First-principles data

rigid-ion Morse (force field) predicts that the (110) surface plane of anatase-type tin dioxide (I4_1/amd) (4.3 Å film) has a surface energy of 2.4 J/m².
vdW-DF predicts that the (101) surface plane of Ir2ZnB2 (I4/mmm) (5.8 Å film) (remark: doubtful: it includes the strain energy of another functional's geometry) has a surface energy of 2.0 J/m².
DFT (LDA) gives the (010) surface plane of sinoite (disilicon dinitride oxide) (8.3 Å film) (remark: doubtful: it includes the strain energy of another functional's geometry) a surface energy of 2.3 J/m².
MACE-MPA-0 (machine-learned potential) gives the (110) surface of MgO (F-43m) (8.2 Å film) a surface energy of 1.4 J/m². When MgO (Fm-3m) is measured, the surface energy is 1.2 J/m² (298 K).
PBEsol+D3 gives the (100) surface plane of In3P2As (I-4m2) (4.3 Å film) (remark: doubtful: it includes the strain energy of another functional's geometry) a surface energy of 0.7 J/m².
WC gives the (001) surface plane of rock-salt indium nitride (Fm-3m) (16.3 Å film) (remark: doubtful: it includes the strain energy of another functional's geometry) a surface energy of 0.9 J/m².
PET-OMAD-S (machine-learned potential) predicts that the (11-20) surface plane of InGa2P2Sb (P3m1) (8.1 Å film) has a surface energy of 0.5 J/m².
DFT-PBE gives the (110) surface plane of MoB4 (molybdenum tetraboride) (Immm) (10.2 Å film) a surface energy of 2.0 J/m².
DFT-PBEsol predicts that the (001) surface plane of WMo (P2_1/m) (10.3 Å film) has a surface energy of 3.7 J/m².
MACE-MPA-0 (machine-learned potential) predicts that the (001) surface plane of low cristobalite (silica) (5.2 Å film) has a surface energy of 1.9 J/m². Measurements on SiO2 (phase not stated) find a mean surface energy of 0.307 J/m² (silica).
DFT (r2SCAN) predicts that the (001) surface plane of W3Mo2Si10 (C2/m) (14.8 Å film) (remark: doubtful: it includes the strain energy of another functional's geometry) has a surface energy of 2.3 J/m².
DFT-PBEsol gives the (11-20) surface plane of Ga2AsSb (R3m) (8.3 Å film) a surface energy of 0.5 J/m².
PET-OMAD-S (machine-learned potential) predicts that the (110) surface plane of Heusler NbRu2Al (8.7 Å film) has a surface energy of 2.7 J/m².
MACE-MPA-0 (machine-learned potential) gives the (11-20) surface plane of ZrTaC2 (R-3m) (8.0 Å film) a surface energy of 3.0 J/m².
WC gives the (111) surface plane of L12 Ni3Fe (8.0 Å film) (remark: doubtful: it includes the strain energy of another functional's geometry) a surface energy of 2.7 J/m².
DFT (LDA) predicts that the (010) surface plane of CoPtSi2 (Pmc2_1) (17.7 Å film) (remark: doubtful: it includes the strain energy of another functional's geometry) has a surface energy of 2.6 J/m².
DFT-PBE predicts that the (100) surface plane of W3Mo2 (C2/m) (6.5 Å film) has a surface energy of 3.5 J/m².
DFT-PBEsol predicts that the (100) surface plane of CsAg3S2 (C2/m) (21.9 Å film) has a surface energy of 0.5 J/m².
DFT-PBEsol predicts that the (010) surface plane of K3Na2Cl5 (Immm) (12.1 Å film) has a surface energy of 0.1 J/m².
DFT-PBEsol predicts that the (100) surface plane of In2AlSb2As (Imm2) (8.8 Å film) has a surface energy of 0.5 J/m².
DFT (r2SCAN) gives the (10-10) surface plane of H4NF (P6_3mc) (11.3 Å film) a surface energy of 0.2 J/m².
DFT-PBEsol gives the (100) surface plane of AuTlSe2 (I-4m2) (9.1 Å film) (remark: doubtful: the cells may differ in a second way, such as a distortion that only some of them made, so their differences needn't come from the stated change) a surface energy of 0.1 J/m².
SevenNet-l3i5 (machine-learned potential) gives the (001) surface plane of cubic vanadium carbide (12.5 Å film) a surface energy of 1.5 J/m². In the lab, VC (Fm-3m) shows a mean surface energy of 1.35 J/m².
SevenNet-0+D3(BJ) (machine-learned potential) predicts that the (010) surface plane of HfSnO4 (P2_1/m) (3.5 Å film) has a surface energy of 1.1 J/m².